Simulation summary

Formula	Space group	System	Functional	Bader charge of Cd in the lowest-energy configuration [e]	Magnetic moment of Cd in the lowest-energy state [Bohr magnetons]	Relaxation volume Ω_rel of the lowest-energy state [Å³]	Nearest cadmium-silicon separation in the lowest-energy state [Å]	Nearest cadmium-tungsten separation in the lowest-energy state [Å]
WSi₂ (tungsten disilicide)	I4/mmm, no. 139	vacancy-mediated Cd diffusion, substituting for Si, as a complex with a vacant Si site	r2SCAN	0.10	0	6.2	2.57	2.66